First-principles data

YIr$_4$In (space group F$\bar{4}$3m) by hybrid DFT (HSE06) -> E$_f$ -0.4 eV per atom
AuCdAlTe$_3$ (space group Cm) by MACE-MPA-0 (machine-learned potential) -> lowest zone-centre optic mode frequency (negative when imaginary) 24.47 cm^-1